Within MACE-MPA-0 (machine-learned potential), ordered Mo0.5W0.5FeGa2Ge2 (I-42m) (remark: doubtful: the cell and its end members may not have kept one structure) is found to have a mixing enthalpy with respect to P-4m2 MoFeGa2Ge2 and P-4m2 WFeGa2Ge2 of -0.395 meV per atom.